Compound & Space group & Functional & ΔH$_{f}$ [eV atom⁻¹] \\
\hline
Lu$_{5}$Pb$_{3}$ & P6$_{3}$/mcm, no. 193 & r2SCAN+rVV10 & -0.60 \\
Hg2SeO2F2 & P2/c & r2SCAN+D4 & -1.08 \\